[harmonic transition-state theory on rev-vdW-DF2] MoF₂(ads) → MoF(ads) + F(ads) on Mo(110) at a C precoverage of 10.7 nm⁻², 1.12 nm² cell (remark: this method missed its lab check on clean surfaces' barriers; the surface itself rearranges; the layer rearranges into a higher form than its reference, and a lower one may exist; the layer has a lower arrangement that the search missed; may include a further rebuilding of the surface; the saddle is mainly another motion than the bond's breaking): log₁₀ of the forward rate constant k_f (s⁻¹) at 200 °C = 6.6, log₁₀ of the forward rate constant k_f (s⁻¹) at 300 °C = 7.7, log₁₀ of the forward rate constant k_f (s⁻¹) at 400 °C = 8.5
[harmonic transition-state theory on optB88-vdW//rev-vdW-DF2] the reaction CCHCCHCHO* → CCHCCHCO* + H* on Ru(0001) (remark: the same calculation in rev-vdW-DF2 missed its lab check on barriers): log₁₀ of the forward rate constant k_f (s⁻¹) at 200 °C = 11.5, log₁₀ of the forward rate constant k_f (s⁻¹) at 300 °C = 11.7, log₁₀ of the forward rate constant k_f (s⁻¹) at 400 °C = 11.9, log₁₀(k_−1/s⁻¹), reverse step, per site with θ = 1 for each reacting adsorbate, T = 300 °C = 8.4